transition-state theory on r2SCAN+rVV10 with rev-vdW-DF2's prefactor predicts that a single Ta adatom on a clean TiN(111) slab terminated by Ti (remark: this method missed its lab check on barriers; the program warned about an electronic state; the slab's magnetism may be an artefact) has a Γ_hop per path in the easiest direction at 25 °C of 7.4e+07 s⁻¹, a Γ_hop per path in the easiest direction at 100 °C of 5.6e+08 s⁻¹, a Γ_hop per path in the easiest direction at 250 °C of 5.6e+09 s⁻¹ and a Γ_hop per path in the easiest direction at 400 °C of 2e+10 s⁻¹.
transition-state theory on PBEsol with r2SCAN+rVV10's prefactor predicts that an adsorbed Ge monomer on the p(2×2) buckled-dimer phase of clean Si(100) (remark: the same calculation in r2SCAN+rVV10 missed its lab check on barriers; probably depends on the cell's size) has a Γ_hop per path in the easiest direction at 25 °C of 280000 s⁻¹, a Γ_hop per path in the easiest direction at 100 °C of 7.5e+06 s⁻¹, a Γ_hop per path in the easiest direction at 250 °C of 3.2e+08 s⁻¹ and a Γ_hop per path in the easiest direction at 400 °C of 2.6e+09 s⁻¹.
transition-state theory on rev-vdW-DF2 predicts that a single Bi adatom on bare θ-TaN(0001), ending in Ta (remark: the same calculation in r2SCAN+rVV10 missed its lab check on barriers) has a Γ_hop per path in the easiest direction at 25 °C of 35000 s⁻¹, a Γ_hop per path in the easiest direction at 100 °C of 1.2e+06 s⁻¹, a Γ_hop per path in the easiest direction at 250 °C of 6.8e+07 s⁻¹ and a Γ_hop per path in the easiest direction at 400 °C of 6.4e+08 s⁻¹.
transition-state theory on RPBE with r2SCAN+rVV10's prefactor predicts that a single Ir adatom on bare TiC(100) (remark: the same calculation in r2SCAN+rVV10 missed its lab check on barriers) has a Γ_hop per path in the easiest direction at 25 °C of 1.8e+07 s⁻¹, a Γ_hop per path in the easiest direction at 100 °C of 2e+08 s⁻¹, a Γ_hop per path in the easiest direction at 250 °C of 3.3e+09 s⁻¹ and a Γ_hop per path in the easiest direction at 400 °C of 1.5e+10 s⁻¹.
transition-state theory on RPBE with r2SCAN+rVV10's prefactor gives an Au adatom on Ag(111) (remark: the same calculation in r2SCAN+rVV10 missed its lab check on barriers; only a scale, as the barrier is under 3 kT) a Γ_hop per path in the easiest direction at 100 °C of 1.1e+11 s⁻¹, a Γ_hop per path in the easiest direction at 250 °C of 2.1e+11 s⁻¹ and a Γ_hop per path in the easiest direction at 400 °C of 3.1e+11 s⁻¹.
transition-state theory on PBEsol with r2SCAN+rVV10's prefactor predicts that a Cl adatom on Ta(110) (remark: the same calculation in r2SCAN+rVV10 missed its lab check on barriers) has a Γ_hop per path in the easiest direction at 25 °C of 900000 s⁻¹, a Γ_hop per path in the easiest direction at 100 °C of 1.6e+07 s⁻¹, a Γ_hop per path in the easiest direction at 250 °C of 4.4e+08 s⁻¹ and a Γ_hop per path in the easiest direction at 400 °C of 2.7e+09 s⁻¹.
transition-state theory on PBEsol gives a single Ir adatom on Rh(110) (remark: the same calculation in r2SCAN+rVV10 missed its lab check on barriers; functionals disagree on its spin) a Γ_hop per path in the easiest direction at 25 °C of 0.19 s⁻¹, a Γ_hop per path in the easiest direction at 100 °C of 73 s⁻¹, a Γ_hop per path in the easiest direction at 250 °C of 63000 s⁻¹ and a Γ_hop per path in the easiest direction at 400 °C of 2.7e+06 s⁻¹.
transition-state theory on RPBE gives a single Ru adatom on a (1×1) Cu bilayer on Ru(0001) (remark: not checked against measurements; the adatom is metastable, as it's lower once it enters or rearranges the surface; the added element's arrangement is assumed; the prefactor is assumed, and may be tenfold off) a Γ_hop per path in the easiest direction at 25 °C of 2.3e+11 s⁻¹.
transition-state theory on r2SCAN+rVV10 predicts that a single O adatom on Al(111) (remark: this method missed its lab check on barriers) has a Γ_hop per path in the easiest direction at 25 °C of 0.0082 s⁻¹, a Γ_hop per path in the easiest direction at 100 °C of 8.7 s⁻¹, a Γ_hop per path in the easiest direction at 250 °C of 24000 s⁻¹ and a Γ_hop per path in the easiest direction at 400 °C of 2e+06 s⁻¹.
transition-state theory on RPBE with r2SCAN+rVV10's prefactor gives an isolated Mo adatom on W(110) whose top layer contains Ta at a fraction of 1/4 (remark: not checked against measurements; the added element's arrangement is assumed) a Γ_hop per path in the easiest direction at 25 °C of 1.1e-10 s⁻¹, a Γ_hop per path in the easiest direction at 100 °C of 3.4e-06 s⁻¹, a Γ_hop per path in the easiest direction at 250 °C of 0.47 s⁻¹ and a Γ_hop per path in the easiest direction at 400 °C of 330 s⁻¹.
transition-state theory on r2SCAN+rVV10 gives a single Pt self-adatom on Pt(111) under 1.5% biaxial compression (remark: not checked against measurements; the program warned about an electronic state) a Γ_hop per path in the easiest direction at 25 °C of 3.4e+06 s⁻¹, a Γ_hop per path in the easiest direction at 100 °C of 5e+07 s⁻¹, a Γ_hop per path in the easiest direction at 250 °C of 1.1e+09 s⁻¹ and a Γ_hop per path in the easiest direction at 400 °C of 5.7e+09 s⁻¹.
transition-state theory on RPBE with rev-vdW-DF2's prefactor gives a single Ti atom adsorbed on the bare (001) surface of W₂N in the tetragonal β-Mo₂N structure (remark: the same calculation in r2SCAN+rVV10 missed its lab check on barriers; the adatom is metastable, as it's lower once it enters or rearranges the surface; the surface is metastable, as it has a lower form) a Γ_hop per path in the easiest direction at 25 °C of 0.048 s⁻¹, a Γ_hop per path in the easiest direction at 100 °C of 27 s⁻¹, a Γ_hop per path in the easiest direction at 250 °C of 37000 s⁻¹ and a Γ_hop per path in the easiest direction at 400 °C of 2e+06 s⁻¹.
transition-state theory on RPBE with r2SCAN+rVV10's prefactor predicts that a single iridium adatom on the (110) surface of molybdenum with half a monolayer of oxygen ordered (2×1) in threefold hollow sites (remark: the same calculation in r2SCAN+rVV10 missed its lab check on barriers; the adatom is metastable, as it's lower once it enters or rearranges the surface) has a Γ_hop per path in the easiest direction at 25 °C of 0.00013 s⁻¹, a Γ_hop per path in the easiest direction at 100 °C of 0.24 s⁻¹, a Γ_hop per path in the easiest direction at 250 °C of 1200 s⁻¹ and a Γ_hop per path in the easiest direction at 400 °C of 140000 s⁻¹.
transition-state theory on HSE06//r2SCAN+rVV10 with r2SCAN+rVV10's prefactor predicts that an isolated Ta adatom on the bare AlN(10-10) surface (remark: the same calculation in r2SCAN+rVV10 missed its lab check on barriers; assumes that the spin changes freely along the path) has a Γ_hop per path in the easiest direction at 25 °C of 10 s⁻¹, a Γ_hop per path in the easiest direction at 100 °C of 2300 s⁻¹, a Γ_hop per path in the easiest direction at 250 °C of 1.1e+06 s⁻¹ and a Γ_hop per path in the easiest direction at 400 °C of 3.4e+07 s⁻¹.
transition-state theory on RPBE with r2SCAN+rVV10's prefactor gives an isolated W adatom on Cu(111) whose top layer contains Zn at a fraction of 1/4 (remark: not checked against measurements; the added element's arrangement is assumed) a Γ_hop per path in the easiest direction at 25 °C of 1.8e+08 s⁻¹, a Γ_hop per path in the easiest direction at 100 °C of 1.1e+09 s⁻¹, a Γ_hop per path in the easiest direction at 250 °C of 8.2e+09 s⁻¹ and a Γ_hop per path in the easiest direction at 400 °C of 2.5e+10 s⁻¹.
transition-state theory on rev-vdW-DF2 with r2SCAN+rVV10's prefactor gives a single Co adatom on a MoTe₂ monolayer (remark: the same calculation in r2SCAN+rVV10 missed its lab check on barriers; the adatom is metastable, as it's lower once it enters or rearranges the surface; assumes that the spin changes freely along the path) a Γ_hop per path in the easiest direction at 25 °C of 4.1e-06 s⁻¹, a Γ_hop per path in the easiest direction at 100 °C of 0.022 s⁻¹, a Γ_hop per path in the easiest direction at 250 °C of 400 s⁻¹ and a Γ_hop per path in the easiest direction at 400 °C of 93000 s⁻¹.
transition-state theory on PBEsol with r2SCAN+rVV10's prefactor predicts that an isolated Au adatom on clean β-Si₃N₄(0001) (remark: the same calculation in r2SCAN+rVV10 missed its lab check on barriers; the surface is metastable, as it has a lower form) has a Γ_hop per path in the easiest direction at 25 °C of 3.7e-18 s⁻¹, a Γ_hop per path in the easiest direction at 100 °C of 4e-12 s⁻¹, a Γ_hop per path in the easiest direction at 250 °C of 3e-05 s⁻¹ and a Γ_hop per path in the easiest direction at 400 °C of 0.20 s⁻¹.
transition-state theory on RPBE with r2SCAN+rVV10's prefactor predicts that a single Cu adatom on a single pseudomorphic layer of Ru on Ir(111) (remark: not checked against measurements; the added element's arrangement is assumed; only a scale, as the barrier is under 3 kT) has a Γ_hop per path in the easiest direction at 250 °C of 1.9e+11 s⁻¹ and a Γ_hop per path in the easiest direction at 400 °C of 3.4e+11 s⁻¹.
transition-state theory on RPBE gives a Zr adatom on Ni(111) (remark: the same calculation in r2SCAN+rVV10 missed its lab check on barriers; only a scale, as the barrier is under 3 kT) a Γ_hop per path in the easiest direction at 250 °C of 1.8e+11 s⁻¹ and a Γ_hop per path in the easiest direction at 400 °C of 3.1e+11 s⁻¹.
transition-state theory on HSE06//r2SCAN+rVV10 with r2SCAN+rVV10's prefactor gives a single Co adatom on monolayer h-BN (remark: the same calculation in r2SCAN+rVV10 missed its lab check on barriers; only a scale, as the barrier is under 3 kT) a Γ_hop per path in the easiest direction at 25 °C of 1.7e+12 s⁻¹, a Γ_hop per path in the easiest direction at 100 °C of 2e+12 s⁻¹, a Γ_hop per path in the easiest direction at 250 °C of 2.4e+12 s⁻¹ and a Γ_hop per path in the easiest direction at 400 °C of 2.7e+12 s⁻¹.
transition-state theory on r2SCAN+rVV10 gives an individual Cu adatom on Co(0001) in the presence of 0.25 ML of coadsorbed I (remark: not checked against measurements; the added element's arrangement is assumed; the prefactor is assumed, and may be tenfold off) a Γ_hop per path in the easiest direction at 25 °C of 82000 s⁻¹, a Γ_hop per path in the easiest direction at 100 °C of 4e+06 s⁻¹, a Γ_hop per path in the easiest direction at 250 °C of 3.5e+08 s⁻¹ and a Γ_hop per path in the easiest direction at 400 °C of 4.6e+09 s⁻¹.
transition-state theory on r2SCAN+rVV10 with PBEsol's prefactor predicts that an Al adatom on Pd(111) (remark: this method missed its lab check on barriers; the slab's magnetism may be an artefact) has a Γ_hop per path in the easiest direction at 25 °C of 4e+09 s⁻¹, a Γ_hop per path in the easiest direction at 100 °C of 1.6e+10 s⁻¹, a Γ_hop per path in the easiest direction at 250 °C of 8e+10 s⁻¹ and a Γ_hop per path in the easiest direction at 400 °C of 1.9e+11 s⁻¹.
transition-state theory on rev-vdW-DF2 with r2SCAN+rVV10's prefactor gives a single Co adatom on bare CoSi2(111), ending in a Si-Co-Si trilayer (remark: the same calculation in r2SCAN+rVV10 missed its lab check on barriers) a Γ_hop per path in the easiest direction at 25 °C of 6.2e-19 s⁻¹, a Γ_hop per path in the easiest direction at 100 °C of 1.1e-12 s⁻¹, a Γ_hop per path in the easiest direction at 250 °C of 1.6e-05 s⁻¹ and a Γ_hop per path in the easiest direction at 400 °C of 0.15 s⁻¹.
transition-state theory on r2SCAN+rVV10 predicts that a Mo adatom on Zn(0001) (remark: this method missed its lab check on barriers; functionals disagree on its spin) has a Γ_hop per path in the easiest direction at 25 °C of 71000 s⁻¹, a Γ_hop per path in the easiest direction at 100 °C of 3.6e+06 s⁻¹, a Γ_hop per path in the easiest direction at 250 °C of 3.1e+08 s⁻¹ and a Γ_hop per path in the easiest direction at 400 °C of 3.6e+09 s⁻¹.
transition-state theory on r2SCAN+rVV10 predicts that a single Ag adatom on a MoS₂ monolayer (remark: this method missed its lab check on barriers; only a scale, as the barrier is under 3 kT) has a Γ_hop per path in the easiest direction at 25 °C of 5.6e+10 s⁻¹, a Γ_hop per path in the easiest direction at 100 °C of 9.8e+10 s⁻¹, a Γ_hop per path in the easiest direction at 250 °C of 1.8e+11 s⁻¹ and a Γ_hop per path in the easiest direction at 400 °C of 2.6e+11 s⁻¹.
transition-state theory on HSE06//r2SCAN+rVV10 with r2SCAN+rVV10's prefactor gives an isolated Rh adatom on the bare GaN(10-10) surface (remark: the same calculation in r2SCAN+rVV10 missed its lab check on barriers; only a scale, as the barrier is under 3 kT) a Γ_hop per path in the easiest direction at 25 °C of 9.1e+11 s⁻¹, a Γ_hop per path in the easiest direction at 100 °C of 1e+12 s⁻¹, a Γ_hop per path in the easiest direction at 250 °C of 1.2e+12 s⁻¹ and a Γ_hop per path in the easiest direction at 400 °C of 1.3e+12 s⁻¹.
transition-state theory on RPBE with PBEsol's prefactor gives an isolated Ir adatom on Ti(0001) under 1.5% biaxial compressive strain (remark: not checked against measurements) a Γ_hop per path in the easiest direction at 25 °C of 2.6e+07 s⁻¹, a Γ_hop per path in the easiest direction at 100 °C of 2.5e+08 s⁻¹, a Γ_hop per path in the easiest direction at 250 °C of 3.4e+09 s⁻¹ and a Γ_hop per path in the easiest direction at 400 °C of 1.4e+10 s⁻¹.